Simulation summary

Formula & Space group & Case & Theory & Remark & Axial ⁹¹Zr hyperfine coupling b (A∥ = a + 2b) [MHz] \\
\hline
monoclinic ZrO2 & P21/c & Ga on Zr's site next to La on Zr's site, charge -1, spin 1/2, about C1 symmetry, nucleus: Zr with 7 O at 2.02 to 2.34 Å, 2.14 Å from the atom with the most spin & r2SCAN on HSE06 geometries & this charge is never the stable one; the isotropic part lacks core polarization; in a test radical the isotropic part was over 25% off the all-electron value & -1.10 \\